First-principles data

formula  space group  theory  shear modulus [GPa]  Young's modulus (Y) [GPa]  Poisson's ratio σ  crystallographic density Dx [g/cm³]  bulk modulus [GPa]  universal anisotropy index (5G_V/GR + KV/KR − 6)
cesium chromium trichloride  No. 15  r2SCAN+U+rVV10  9.3  24.1  0.29  3.53  19.2  1.5